Simulation summary

We ran r²SCAN on Ti₃Au in Cmcm and found that its spectral bandwidth of optical hyperbolicity is 0.00 eV, its chroma in the L*a*b* color space is 3, its L* is 78, its redness (a*) is 2, its CIELAB b* is 2 and its lowest of the three principal plasma energies is 1.72 eV.
When AcCu2Al5 in Immm is calculated with r²SCAN, the spectral bandwidth of optical hyperbolicity is 0.00 eV, the chroma in the L*a*b* color space is 2, the L* is 84, the redness (a*) is -2, the CIELAB b* is -2 and the lowest of the three principal plasma energies is 3.93 eV.
We ran r²SCAN on Zr₄Ta₂C₅ in C2/m and found that its spectral bandwidth of optical hyperbolicity is 0.00 eV, its chroma in the L*a*b* color space is 5, its L* is 73, its redness (a*) is 1, its CIELAB b* is 5 and its lowest of the three principal plasma energies is 3.37 eV.
We ran r²SCAN on Hf₂Zr₂N₃ in C2/m and found that its spectral bandwidth of optical hyperbolicity is 0.00 eV, its chroma in the L*a*b* color space is 6, its L* is 82, its redness (a*) is -2, its CIELAB b* is 6 and its lowest of the three principal plasma energies is 3.74 eV.
When TiTaMo in I4mm is calculated with r²SCAN, the spectral bandwidth of optical hyperbolicity is 0.00 eV, the chroma in the L*a*b* color space is 1, the L* is 79, the redness (a*) is 0.00, the CIELAB b* is 1 and the lowest of the three principal plasma energies is 3.79 eV.
We ran r²SCAN on Sr3YIr8 in P-4m2 and found that its spectral bandwidth of optical hyperbolicity is 0.00 eV, its chroma in the L*a*b* color space is 4, its L* is 86, its redness (a*) is -1, its CIELAB b* is 4 and its lowest of the three principal plasma energies is 2.11 eV.
When Pt₂Cu₃ in R-3m is calculated with r²SCAN, the spectral bandwidth of optical hyperbolicity is 0.00 eV, the chroma in the L*a*b* color space is 8, the L* is 86, the redness (a*) is 1, the CIELAB b* is 8 and the lowest of the three principal plasma energies is 5.33 eV.
We ran r²SCAN on C14 MgCo₂ in P6₃/mmc and found that its spectral bandwidth of optical hyperbolicity is 0.00 eV, its chroma in the L*a*b* color space is 2, its L* is 83, its redness (a*) is 0.00, its CIELAB b* is -2 and its lowest of the three principal plasma energies is 6.01 eV.
We ran r²SCAN on DyCuGa3 in I-4m2 and found that its spectral bandwidth of optical hyperbolicity is 0.00 eV, its chroma in the L*a*b* color space is 2, its L* is 77, its redness (a*) is 2, its CIELAB b* is 0.0 and its lowest of the three principal plasma energies is 3.68 eV.
When ErWC₂ in Pnma is calculated with r²SCAN, the spectral bandwidth of optical hyperbolicity is 0.00 eV, the chroma in the L*a*b* color space is 4, the L* is 74, the redness (a*) is 0.00, the CIELAB b* is 4 and the lowest of the three principal plasma energies is 2.53 eV.
When ZrSnTe in P4/nmm is calculated with r²SCAN, the spectral bandwidth of optical hyperbolicity is 0.40 eV, the chroma in the L*a*b* color space is 1, the L* is 75, the redness (a*) is 1, the CIELAB b* is 0.0 and the lowest of the three principal plasma energies is 0.81 eV.
We ran r²SCAN on PrPd₂Ga in Pnma and found that its spectral bandwidth of optical hyperbolicity is 0.00 eV, its chroma in the L*a*b* color space is 1, its L* is 78, its redness (a*) is -1, its CIELAB b* is 1 and its lowest of the three principal plasma energies is 2.76 eV.
We ran r2SCAN+rVV10 on AgZn₅ in P-62m and found that its spectral bandwidth of optical hyperbolicity is 0.00 eV, its chroma in the L*a*b* color space is 5, its L* is 87, its redness (a*) is 0.00, its CIELAB b* is -5 and its lowest of the three principal plasma energies is 6.10 eV.
When NiCuSb₂ in P-3m1 is calculated with r²SCAN, the spectral bandwidth of optical hyperbolicity is 0.00 eV, the chroma in the L*a*b* color space is 8, the L* is 85, the redness (a*) is 2, the CIELAB b* is 8 and the lowest of the three principal plasma energies is 5.18 eV.
When Y₅Ge₆ in Cmmm is calculated with r²SCAN, the spectral bandwidth of optical hyperbolicity is 0.00 eV, the chroma in the L*a*b* color space is 3, the L* is 73, the redness (a*) is 2, the CIELAB b* is -2 and the lowest of the three principal plasma energies is 1.93 eV.
We ran r2SCAN+rVV10 on Ti5CN4 in R-3m and found that its spectral bandwidth of optical hyperbolicity is 0.00 eV, its chroma in the L*a*b* color space is 27, its L* is 65, its redness (a*) is 24, its CIELAB b* is 13 and its lowest of the three principal plasma energies is 6.17 eV.
We ran r2SCAN+rVV10 on Heusler ScNi₂Sn in Fm-3m and found that its spectral bandwidth of optical hyperbolicity is 0.00 eV, its chroma in the L*a*b* color space is 15, its L* is 72.5, its redness (a*) is 12, its CIELAB b* is 9 and its lowest of the three principal plasma energies is 4.02 eV.
When Zr₃Te in I-4 is calculated with r²SCAN, the spectral bandwidth of optical hyperbolicity is 0.00 eV, the chroma in the L*a*b* color space is 4, the L* is 79, the redness (a*) is 0.00, the CIELAB b* is 4 and the lowest of the three principal plasma energies is 1.23 eV.
When Hf₄CN in I4₁md is calculated with r2SCAN+rVV10, the spectral bandwidth of optical hyperbolicity is 0.00 eV, the chroma in the L*a*b* color space is 6, the L* is 71, the redness (a*) is 1, the CIELAB b* is 6 and the lowest of the three principal plasma energies is 3.54 eV.
When Ti₄C₃S in P6₃/mmc is calculated with r2SCAN+rVV10, the spectral bandwidth of optical hyperbolicity is 0.00 eV, the chroma in the L*a*b* color space is 4, the L* is 72, the redness (a*) is 4, the CIELAB b* is -2 and the lowest of the three principal plasma energies is 2.08 eV.
We ran r2SCAN+rVV10 on Nd4GaTe3 in P2/c and found that its spectral bandwidth of optical hyperbolicity is 0.00 eV, its chroma in the L*a*b* color space is 8, its L* is 65, its redness (a*) is 1, its CIELAB b* is 8 and its lowest of the three principal plasma energies is 2.62 eV.
When Fe₂Zn₃ in I4/mmm is calculated with r²SCAN, the spectral bandwidth of optical hyperbolicity is 0.00 eV, the chroma in the L*a*b* color space is 2, the L* is 79, the redness (a*) is 0.00, the CIELAB b* is 2 and the lowest of the three principal plasma energies is 6.33 eV.
We ran r2SCAN+rVV10 on Sn₄SbTe₇ in P-3m1 and found that its spectral bandwidth of optical hyperbolicity is 0.00 eV, its chroma in the L*a*b* color space is 1, its L* is 80, its redness (a*) is 1, its CIELAB b* is 0.0 and its lowest of the three principal plasma energies is 2.13 eV.
We ran r2SCAN+rVV10 on RePd₃ in P-6m2 and found that its spectral bandwidth of optical hyperbolicity is 0.00 eV, its chroma in the L*a*b* color space is 4, its L* is 85, its redness (a*) is 2, its CIELAB b* is 3 and its lowest of the three principal plasma energies is 5.01 eV.
We ran r2SCAN+rVV10 on Ru₅Rh₄ in I4/mmm and found that its spectral bandwidth of optical hyperbolicity is 0.00 eV, its chroma in the L*a*b* color space is 1, its L* is 91, its redness (a*) is -1, its CIELAB b* is 1 and its lowest of the three principal plasma energies is 6.16 eV.
We ran r²SCAN on FeCo₅ in Cmmm and found that its spectral bandwidth of optical hyperbolicity is 0.00 eV, its chroma in the L*a*b* color space is 6, its L* is 83, its redness (a*) is -2, its CIELAB b* is 6 and its lowest of the three principal plasma energies is 6.83 eV.
We ran r²SCAN on Ca₃Ni₃Al in Cmcm and found that its spectral bandwidth of optical hyperbolicity is 0.00 eV, its chroma in the L*a*b* color space is 1, its L* is 78, its redness (a*) is 1, its CIELAB b* is -1 and its lowest of the three principal plasma energies is 2.17 eV.
When Ti₄Zn₂O in Fd-3m is calculated with r²SCAN, the spectral bandwidth of optical hyperbolicity is 0.00 eV, the chroma in the L*a*b* color space is 2, the L* is 78, the redness (a*) is -1, the CIELAB b* is -1 and the lowest of the three principal plasma energies is 1.38 eV.
We ran r²SCAN on Rh4Cu in R-3m and found that its spectral bandwidth of optical hyperbolicity is 0.00 eV, its chroma in the L*a*b* color space is 3, its L* is 91, its redness (a*) is 1, its CIELAB b* is 3 and its lowest of the three principal plasma energies is 6.39 eV.
We ran r²SCAN on Ca₇LaN₃ in P3m1 and found that its spectral bandwidth of optical hyperbolicity is 0.00 eV, its chroma in the L*a*b* color space is 13, its L* is 54, its redness (a*) is 7, its CIELAB b* is 11 and its lowest of the three principal plasma energies is 1.19 eV.
We ran r²SCAN on Zr₃S₄ in Cmmm and found that its spectral bandwidth of optical hyperbolicity is 0.00 eV, its chroma in the L*a*b* color space is 46, its L* is 79.2, its redness (a*) is -1, its CIELAB b* is 46 and its lowest of the three principal plasma energies is 4.58 eV.
When Y₄In₂O in I4/mmm is calculated with r²SCAN, the spectral bandwidth of optical hyperbolicity is 0.00 eV, the chroma in the L*a*b* color space is 6, the L* is 73, the redness (a*) is 6, the CIELAB b* is 3 and the planar-surface αs is 48 %.